Computed values

r2SCAN+rVV10 predicts that a vacuum-separated ZrO2 (111) slab containing 5 cation planes and constructed from the non-centrosymmetric orthorhombic structure (space group Pca2_1) (polar axis c, with 4 H2O taken up on each face per 46 Å² cell) (remark: not checked against measurements; includes the effect of the field from its faces' net charge) has an excess stress per surface in the direction of the 7.17 Å cell edge (positive values tensile) of -0.72 N/m and a surface excess stress per side of the slab, at right angles to the 7.17 Å cell axis (negative if compressive) of -0.09 N/m.